compound  symmetry  case  theory  remark  result
kotulskite (PdTe)  P63/mmc  +1.2% biaxial strain in the (10-10) plane  PET-MAD-S 1.6 (machine-learned potential)  -  lowest q = 0 optical phonon frequency ν_opt (minus sign if imaginary) 58.39 cm⁻¹
cubic Pt7Ag  Fm-3m  on the lattice of Pt7Ni  EAM (force field)  without LO-TO splitting  maximum zone-center phonon frequency (no LO-TO splitting) 212 cm⁻¹
rhombohedral CaZrN2  R-3m  at 8 GPa  r²SCAN  -  lowest q = 0 optical phonon frequency ν_opt (minus sign if imaginary) 159.4 cm⁻¹
monoclinic AgAuInAlS2Se2  C2  -  r²SCAN  -  mean atomic volume 24.4 Å³/atom